DFT results

## Sc4Mg3Ag3 (P4/mmm)
r²SCAN results
E_f: -0.17 eV/atom